Zr$_4$Co$_2$Cd$_2$In$_3$ [Pbam] was studied in r²SCAN, where its volume equals 19.9 A^3/atom.
B3 ZnO was studied in r²SCAN, where its mass density equals 5.73 g/cm^3, its E$_{hull}$ (compound itself excluded from the hull) equals 9 meV/atom and its cohesive energy equals 3.78 eV per atom. Experimentally, ZnO (P63mc) has a cohesive energy of 3.8 eV per atom (heat of atomization, solid oxide). Experimentally, ZnO (zincite, P63mc) has a density of 5.61 g/cm³.
Within r2SCAN+rVV10, the defect chalcopyrite ZnGa$_2$Se$_4$(102) surface [I$\bar{4}$] (atoms: as cut) is found to have an ionization potential (semilocal DFT) of 5.73 eV and a semilocal EA of 3.68 eV.
Within r²SCAN, the (211) surface of NaPd3O4 [Pm-3n] is found to have a ΔE_H* (r2SCAN) of -1.66 eV, a r²SCAN adsorption energy of CO of -2.148 eV and an atomic hydrogen adsorption energy minus CO adsorption energy from the r²SCAN meta-GGA of 0.48 eV.
the KCuSc$_2$Se$_4$(011) surface [Cmcm] was studied in r2SCAN+rVV10, where its surface formation energy equals 0.61 J/m2.
Within r2SCAN+rVV10, the Bi$_3$Te$_2$S$_2$(31$\bar{1}$) surface [C2/m] (remark: perhaps lowered by a distortion) is found to have a surface formation energy of 0.21 J/m2.
Within G0W0@r2SCAN (with r2SCAN's spin-orbit coupling added), Sr5Si2N6 [P212121] is found to have a computed G0W0+SOC direct band gap of 3.13 eV and a lowest direct bandgap relative to the fundamental bandgap (one-shot GW with spin-orbit interaction) of 0.01 eV.
Within r²SCAN, Mn$_2$C [Pnnm] is found to have a volume of 10.6 A^3/atom.
Y$_2$MgGe$_2$ [P4/mbm] was studied in GGA-PBEsol, where its volume equals 21.8 A^3/atom.
Within r²SCAN, Mg$_2$Zr$_3$Pd$_3$ [P6$_3$/mcm] is found to have a mass density of 7.08 g/cm^3, an E$_{hull}$ (compound itself excluded from the hull) of 1 meV/atom, a cohesive energy of 4.66 eV per atom and a density of states at the Fermi level of 1.00 per eV per atom.
the Gd$_2$W$_4$O$_{15}$(010) surface [P2$_1$/c] was studied in r2SCAN+U, where its adsorption energy of H$_2$O at a cation site equals -1.40 eV, its adsorption energy of CO at a cation site equals -0.51 eV and its E$_{ads}$(CO) − E$_{ads}$(H$_2$O) on a metal or metalloid ion equals 0.89 eV.
Within r²SCAN, AsIO$_5$ [Cc] is found to have a mass density of 4.40 g/cm^3, an E$_{hull}$ (compound itself excluded from the hull) of 49 meV/atom and a cohesive energy of 3.28 eV per atom.
Within r²SCAN, ordered Mg$_{0.5}$Cd$_{0.5}$S [I$\bar{4}$2d] is found to have a clamped-ion permittivity ε$_∞$ computed with the r2SCAN functional of 4.50.
La2MgO2Se2 [P-4m2] was studied in DD-r2SCANH with spin-orbit coupling, where its computed bandgap energy equals 4.21 eV.
Within r²SCAN, Hf36Sn18SbP17 [P-3m1] is found to have a volume of 20.7 A^3/atom.
Y$_7$Mg$_3$Ge$_8$ [P2$_1$] was studied in r²SCAN, where its modulus of rigidity equals 44 GPa and its elastic modulus equals 111 GPa.